Calculations on Sr₂TiRuO₆ (space group I4/m, #87) with GGA-PBE yield a DOS spin polarization near EF of -79.63 %.